Calculated properties

r²SCAN predicts that Mg2RuO4 (Fd-3m) has a magnetization M of 0.00 μB per atom.

HSE06 predicts that Ba3Lu2Y2O9 (R3) has a computed minimum vertical gap between the valence and conduction bands of 5.16 eV.

PBEsol gives Pd2Cu2H3 (Cmmm) a G of 47 GPa and a Young modulus of 130 GPa.

r²SCAN gives CaZn2Al2 (I4/mmm) a ΔE_f of -0.34 eV/atom.

spin-polarised G₀W₀@r2SCAN predicts that Ni7GeO12 (R3) (start: r²SCAN) has a G0W0 quasiparticle energy of the lowest unoccupied d level measured from E_C (r2SCAN start) of 0.00 eV.

Boltzmann equation in r2SCAN+U, with Al's mass set to 183.8 predicts that AlW(BO3)2 (R-3) (temperature: 300, grain: 20, mass of: Al, mass: 183.8) has a mean relative phonon linewidth at 300 K (BTE, r2SCAN+U, one element's mass changed) of 0.69 %, a relative coherence contribution to the lattice thermal conductivity at 300 K (BTE, r2SCAN+U, mass of one element modified) of 0.85 %, a τ_4ph⁻¹/τ_tot⁻¹ of heat-carrying modes (300 K, BTE, r²SCAN+U, modified mass for one element) of 2.5 % and a κ-weighted median phonon MFP at 300 K with mass substitution on one element (Boltzmann transport, r2SCAN with Hubbard U) of 133.8 nm.

Boltzmann equation in PET-MAD, on a structure that the potential relaxed and DFT didn't gives ordered Ga0.25Al0.75N (P-4m2) (temperature: 300, grain: 20) a mean LTC in 20 nm grains at 300 K from Boltzmann transport calculations using a machine-learned force field of 19.12 W/(m·K).

rev-vdW-DF2 predicts that HfMoTe2SeS (P-3m1) has a density of 7.24 g/cm^3, an E_hull (compound itself excluded from the hull) of 13 meV per atom and a DOS at the Fermi level of 0.09 per eV per atom.

r2SCAN+rVV10 predicts that the (100) surface plane of KBa3AgHgBi2 (Pmm2) (remark: may be polar) has a surface formation energy of 0.54 J m-2.

r²SCAN predicts that Zn3Se2S (Cc) has a magnetization M of 0.00 μB per atom.

r²SCAN predicts that ZrIn2 (I4_1/amd) has a magnetization M of 0.00 μB per atom.

an index that was given by hand gives Lu2Ir5InB2 (P4/mbm) (gap: HSE06) (remark: with an index that was given by hand) a mask's best-focus shift between two pitches of 5.1 nm, a layer thickness d (OD = 3, λ = 193 nm) of 49 nm, an image contrast of the mask's dense lines of 97.0 %, a Re(ñ) of the film at 193 nm of 2.38 and a film extinction coefficient at 193 nm of 2.13.

r²SCAN predicts that the (112) surface plane of TaPd2Pt (I4/mmm) has a vacuum work function of 4.96 eV.

r2SCAN+rVV10 predicts that Hf2Te3 (R3m) has a spin polarization of the current (negative for minority spin) of 0.00 %, a root-mean-square band velocity at E_F of 3.75 10⁵ m/s, an ω_p,min over all directions of 0.17 eV, an electron mean free path–resistivity product λρ_0 of 80.9 10⁻¹⁶ Ω m², a best-axis ρλ product of 54.2 10⁻¹⁶ Ω m² and an intraband plasma frequency for a-axis polarisation of 1.92 eV.

vdW-DF-cx predicts that ZrTiCl2 (R3m) has a density of 4.24 g/cm^3, an E_hull (compound itself excluded from the hull) of 51 meV per atom and a DOS at the Fermi level of 0.27 per eV per atom.

r²SCAN gives Na3LiMg4Al2(PO4)6 (C2) an average volume per atom of 9.8 Å³/atom.

r²SCAN gives LuScIr2 (Fm-3m) a magnetization M of 0.00 μB per atom.

HSE06 gives LaRh3O6 (C2/m) a computed minimum vertical gap between the valence and conduction bands of 3.46 eV.

r2SCAN+rVV10 predicts that InSn4Sb7 (P3m1) has a bulk modulus of 30 GPa.

r²SCAN predicts that the (01-18) surface of Ta2H3 (R-3c) has a surface formation energy of 0.84 J m-2.

r²SCAN predicts that CaAlSiO3N (Pnma) has a magnetization M of 0.00 μB per atom.

r2SCAN+rVV10 predicts that the (0001) surface plane of ScBr3 (R-3c) (remark: may be polar) has a surface formation energy of 1.05 J m-2.

r²SCAN predicts that Bi2TeS2 (Pnma) has a ΔE_f of -0.34 eV/atom.

r2SCAN, harmonic predicts that CaB2 (P6/mmm) has a lowest Γ-point optical phonon frequency (r2SCAN, negative if imaginary) of 274 cm-1, a frequency of the top phonon branch at Γ at the r2SCAN level, ignoring LO-TO splitting of 660 cm-1, an ω_min at cell-doubling q-points (r2SCAN, negative if imaginary) of 159 cm-1, a phonon ω_min (r2SCAN, negative if imaginary, else 0) of 0 cm-1, a maximum phonon energy ħω_max (r²SCAN) of 663 cm-1 and a r²SCAN mean phonon frequency of 401 cm-1.